compound; symmetry; case; theory; remark; result
NiCu3O6; Cmmm, #65; chlorine-on-oxygen substitution (Cl(O)) (4-fold site), 1/18 substitution; TM; doubtful: it includes the strain energy of another functional's geometry; substitution energy E_sub 0.93 eV
(010)-oriented Sr6S5Se surface; C2/m, #12; 19.1 Å thick film; r²SCAN; -; surface formation energy 0.94 J m-2
(010)-oriented ordered PbS0.75Se0.25 surface; P21/m, #11; 10.5 Å thick film; HSE06; -; calculated band gap 1.31 eV
Cd4ZnS5; I-4; Br substituting for S (next to 4 Cd), 1 in 15; PBEsol; -; substitution energy E_sub 0.80 eV